Calculations on a two-dimensional crystal of BiGaCS [R3m, no. 160] (2 monolayers) with PBE+D4 (remark: doubtful) yield an ionization energy of 6.23 eV.